Computed values

crystal, space group, case, functional, remark, result
Ge1 Ni6 Pt1, "P-6m2, hexagonal", "neutral platinum antisite on the nickel site (site 2 of 2), periodic cell with 24 atoms", GGA-PBEsol, doubtful, total spin magnetic moment of the cell 4.811 μB
Cu1 Ga2 P1 S1 Se1, "C222_1, orthorhombic", -, PET-OMAD-S (machine-learned potential), -, transverse elastic wave velocity in the polycrystal 2.693 km s⁻¹; Debye temperature from elastic constants 330.6 K
Ag1 Ni1 Zr4, "P4/mcc, tetragonal", -, GGA-PBEsol, -, mean density of states in a window of roughly ±0.4 eV centred on E_F 1.244 states/eV per atom
GaTaO4, C2/m, "(110) surface, 10.8 Å film", MS-PBEl, -, VBM depth below vacuum 6.97 eV
NiAsO4, I41md, -, TPSS, -, theoretical E_g 0.00 eV
(001)-oriented Ge1 Si5 surface, "P2/c, monoclinic", 16.4 Å film with H-terminated surfaces, GGA-PBEsol, doubtful: the cell's symmetry or starting geometry may have kept it from a lower structure, theoretical E_g 0.71 eV
BaTaRhO6, P312, "Cl substituting for O, 16.7% Cl", HSE, doubtful, theoretical largest eigenvalue gap in the neighborhood of the Fermi level 1.766 eV
15R-SiC, -, "silicon-site tin (site 3 of 5), site fraction 1/20", r2SCAN+SOC, -, substitution energy 3.25 eV
Ag6 Ba1 In6, "C2/m, monoclinic", "neutral barium antisite on the indium site (site 3 of 3), 26-site supercell, all Δμ = 0 relative to the elemental phases", HSE, doubtful: it includes the strain energy of another functional's geometry, ΔE_f 1.12 eV
V5Cr4Ni, P4/mmm, "(110) surface, 4.1 Å film", HSE, -, mean density of states in a window of roughly ±0.2 eV centred on E_F 0.797 states/eV per atom
B6 Yb1, "Pm-3m, cubic", -, r²SCAN, -, formation enthalpy -0.55 eV atom⁻¹
SrMnTeO6, P312, -, r2SCAN+rVV10, -, net magnetization 0.33 μ_B/atom
C4 Cr1 Ta4 V1, "R-3m, rhombohedral", "neutral vacancy on the carbon sublattice (next to 3 Ta and 3 V), periodic cell with 40 atoms", r²SCAN, -, mean outward displacement of first-shell atoms from the defect site 0.049 Å; largest displacement of a host atom 0.101 Å
Al3N2As, P3m1, "neutral N vacancy (site 1 of 4), 48-atom cell, from the pure elements", DFT-LDA, doubtful: it includes the strain energy of another functional's geometry, ΔE_f 3.73 eV
(11-20)-oriented As2 Be1 K2 Rb2 surface, "R-3m, rhombohedral", 14.2 Å thick film, mBEEF, -, VBM depth below vacuum 2.82 eV
MoP, P3m1, "Zr substituting for Mo, 1 in 18", AM05, -, mean density of states in a window of roughly ±0.4 eV centred on E_F 0.432 states/eV per atom